| compound | space group | theory | Drude plasma frequency [eV] | Fermi velocity vF (rms) [×10⁵ m/s] | ρ0 × λ [×10⁻¹⁶ Ω m²] | minimum plasma frequency [eV] | highest plasma frequency ωp in any direction [eV] | resistivity–mean free path product along the best axis [×10⁻¹⁶ Ω m²] |
|---|---|---|---|---|---|---|---|---|
| Nb2V3Si | R-3m | DFT (r2SCAN) | 3.77 | 3.13 | 11.4 | 3.70 | 3.89 | 11.0 |
| Ni₄MgLa₂As₃ | P-4m2, no. 115 | DFT (r2SCAN) | 3.28 | 3.35 | 17.2 | 2.78 | 3.51 | 14.8 |
| Ti₂NiS₄ | C2/m, no. 12 | DFT (r2SCAN) | 2.07 | 2.94 | 36.0 | 1.92 | 2.19 | 31.1 |
| Sn₂NiHf₆ | P-62m, no. 189 | DFT (r2SCAN) | 4.13 | 4.62 | 13.6 | 1.95 | 6.60 | 5.48 |